| Compound | Space group | Case | Theory | Atomic volume [Å³ per atom] |
|---|---|---|---|---|
| CsW$_2$Se$_6$ | Fd-3m, no. 227 | - | DFT (PBE) | 32.5 |
| HgPtO$_3$ | Cmcm, no. 63 | at 4 GPa | revPBE | 12.3 |